First-principles data

LaBiFe2O6 [R3], no spin / r2SCAN / density of states within about 0.2 eV of the Fermi level 1.265 states/eV per atom / energy relative to the ferromagnetic start 1135 meV per Fe atom
GaAlF<sub>6</sub> [R-3, no. 148], +2.25% biaxial strain in the (0001) plane, other dimensions held / HSE06@PBE / calculated band gap 7.8 eV
Pt2Cu2InAl [P-6m2] / revPBE / density of states at the Fermi level 0.295 states/eV per atom
Mg<sub>5</sub>STe<sub>4</sub> [R3m, no. 160] / PBEsol / formation energy -0.9 eV per atom
AlB3N4 [R3m] / GFN1-xTB (tight binding) / calculated smallest direct gap 1.272 eV
WN [I4/mmm, no. 139] / TPSS / calculated band gap 0.0 eV
Si3GeO8 [C2], +2.25% shear strain between [010] and [001] / WC / calculated smallest direct gap 4.838 eV
Ni<sub>3</sub>Pt<sub>2</sub>Fe<sub>5</sub> [P4/mmm, no. 123], +1% biaxial strain in the (001) plane, other dimensions held / WC / density of states within about 0.2 eV of the Fermi level 0.741 states/eV per atom / spin polarisation near the Fermi level -49.49 % / largest spin moment on one atom 2.782 μB
SnMgS<sub>2</sub>, ultrathin sheet, +4% uniaxial strain along a shortest lattice vector, other dimensions held / PBE (remark: doubtful) / electron affinity 4.8 eV
LaTiNO2 [Pmma], at 10 GPa / r2SCAN / electron effective mass 0.47 electron masses
beta-SnF<sub>2</sub> / rev-vdW-DF2 / longest distance from Sn to its first shell of neighbours 2.375 Å
Al<sub>2</sub>InN<sub>3</sub> [P3m1, no. 156], +2% uniaxial strain along [11-20] / PBE / energy relative to the unstrained cell 3.335 meV/atom / uniaxial stress, positive in tension 4.279 GPa